DFT results

| formula | space group | functional | remark | calculated band-gap energy [eV] |
|---|---|---|---|---|
| triclinic BaBeP2O7 | P-1, no. 2 | HSE06 | - | 7.73 |
| triclinic C9H6DyN3O7 | P-1, no. 2 | HSE06 | 4f levels left out | 3.24 |
| Ag5SbS4Cl2 | Amm2 | HSE06 | - | 1.81 |
| cubic NaMgHgSb | F-43m, no. 216 | HSE06 | - | 0.52 |